Computed values

compound  space group  system  theory  remark  work function φ [eV]
Zr4AuAs  P4/mcc  (101) surface, 6.3 Å film  DFT-PBEsol  -  3.7
Pt2Cu5Ge  Pbam  (100) surface, 10.5 Å film  DFT-PBEsol  -  4.7
HfPdCuSi2  I-4m2  (100) surface, 7.5 Å film  DFT-r2SCAN  -  4.3
In2Ga4Te5Se  -  arsenic replacing tellurium (As_Te) (site 3 of 5) in a sheet, 1 in 15  DFT-PBEsol  doubtful  5.1
Ti6SnSb2  P-62m  (10-10) surface, 6.2 Å film  DFT (LDA)  -  4.1
BaRu2O6  Pbam  (100) surface, 9.0 Å film  DFT-PBEsol  -  4.7
WRh  Pmma  (100) surface, 8.8 Å film  rev-vdW-DF2  -  5.2
SrRh2SiGe  P4/nmm  (110) surface, 8.5 Å film  DFT-r2SCAN  -  3.7
AgCu5  P4/mmm  (110) surface, 5.6 Å film  r2SCAN+SOC  -  4.6
MgTiZn2  -  slab model of the (110) surface, about 9 Å thick, with Cd for the outermost Mg  HISS  -  4.6
Ba2SrTaO6  C2/m  (010) surface, 9.1 Å film  HISS  -  6.4
HfTi2Sb  -  slab model of the (001) surface, about 8 Å thick (on the ordered crystal's own axes), with Ta for the outermost Ti  DFT-HSE06  -  4.4
CrIr3  Pm-3m  (311) surface, 6.8 Å film  r2SCAN+rVV10  -  4.9
Ti2TaSi2  P4/mbm  (100) surface, 10.0 Å film  DFT-r2SCAN  -  4.1
NbW2S4Te2  Cm  2D sheet, 1 layer  r2SCAN+rVV10  -  5.5
WMoGe2Si2  Amm2  (010) surface, 4.6 Å film  r2SCAN+SOC  -  4.4